Simulation summary

formula; space group; method; result
K4Sn5Si7P12; Pm; PBE; "mean distance from Sn to its 3 nearest neighbours 2.598 Å; mean distance from Si to its 3 nearest neighbours 2.363 Å"
Sn2Ge2AsS2Cl; Pm; rev-vdW-DF2; "mean distance from Sn to its 3 nearest neighbours 2.733 Å; mean distance from Ge to its 3 nearest neighbours 2.509 Å"